Task: estimate the HSE06 result for BaCaAuAg (No. 216).
Answer: lowest zone-center optical phonon frequency (negative if imaginary) 38.89 cm-1

Q: What does HSE06 give for CuCN₂ (copper carbodiimide) (No. 63) (remark: doubtful: it relaxed to a cell whose proportions differ from the given one's by over 8%)?
A: The computed band gap is 0.00 eV.